At the PBE level, TiNi₅BSi₂ [Amm2] shows a N(E) within ~0.4 eV of EF of 0.603 states/eV per atom.
According to TPSS, a neutral O interstitial (Oᵢ) in MoSi2-type Hf₂Cu [I4/mmm] (periodic cell with 27 atoms) has a N(E) within ~0.4 eV of EF of 0.584 states/eV per atom.
According to PBE, a substitutional Pb impurity at the Al site (Pb_Al) (next to 9 Al and 5 Ru) in Ru₂Al₃ [I4/mmm] (1-in-15 replacement) has a N(E) within ~0.4 eV of EF of 0.306 states/eV per atom.
At the PBEsol level, HfZr₂Ti₂N₅ [Cm] shows a N(E) within ~0.4 eV of EF of 0.373 states/eV per atom.
According to PBE, a neutral B vacancy (V_B) (site 2 of 2) in FeCoB₂ [Pmn2₁] (periodic cell with 32 atoms) has a N(E) within ~0.4 eV of EF of 0.700 states/eV per atom, a spin polarization near EF of -49.95 %, a total spin moment ms of the cell of 11.78 μB and a maximum atom-resolved spin moment of 1.875 μB.
At the PBE level, zinc-blende SnGe shows a N(E) within ~0.4 eV of EF of 0.077 states/eV per atom.
At the PBEsol level, a neutral N vacancy (V_N) (next to 1 Mo and 3 Ta) in TaWMo₂N₄ [P3m1] (periodic cell with 32 atoms) shows a N(E) within ~0.4 eV of EF of 0.606 states/eV per atom.
At the WC level, Ga₃N₂As [P3m1] shows a N(E) within ~0.4 eV of EF of 0.113 states/eV per atom.